Computed values

compound & space group & system & theory & off-centre shift of cadmium relative to the lattice site [Å] \\
\hline
carbon & No. 227 & Cd_C defect, q = +1, 3 unpaired spins & DFT (r2SCAN) & 0.00 \\